{"formula": "AgCuIn2Se4", "sg": "I-4, No. 82", "xc": "PBEsol", "min. optical phonon freq. at Γ (imag. as negative) [cm^-1]": 39.64}